Within r2SCAN meta-GGA, AuScSi in F$\bar{4}$3m, no. 216 is found to have a magnetization M of 0.00 μB/atom.

InFeO$_3$ in R3m, no. 160 was studied in r2SCAN meta-GGA, where its magnetization M equals 0.00 μB/atom.

Within r2SCAN meta-GGA, LaPbO$_2$Cl in I4mm, no. 107 is found to have a magnetization M of 0.00 μB/atom.

Within r2SCAN+rVV10, B2 SnTe is found to have a magnetization M of 0.00 μB/atom.

Within r2SCAN meta-GGA, LiSb$_2$ in Fm$\bar{3}$m, no. 225 is found to have a magnetization M of 0.00 μB/atom.

BiAg$_2$SbS$_4$ in Imma, no. 74 was studied in r2SCAN+D4, where its magnetization M equals 0.00 μB/atom.

Within DFT (PBEsol), Pd$_5$Sr in P6/mmm, no. 191 is found to have a magnetization M of 0.00 μB/atom.

Au$_2$LiK$_3$P$_2$ in C2/m, no. 12 was studied in r2SCAN+rVV10, where its magnetization M equals 0.00 μB/atom.

Within r2SCAN+rVV10, SrCsAs in P4/nmm, no. 129 is found to have a magnetization M of 0.00 μB/atom.

Within r2SCAN+D3, PtLu$_2$H$_2$Se in P$\bar{6}$m2, no. 187 is found to have a magnetization M of 0.00 μB/atom.

Within r2SCAN meta-GGA, RbPtTl in P21/m is found to have a magnetization M of 0.00 μB/atom.

Zr$_3$N in P6$_3$/mmc, no. 194 was studied in r2SCAN meta-GGA, where its magnetization M equals 0.00 μB/atom.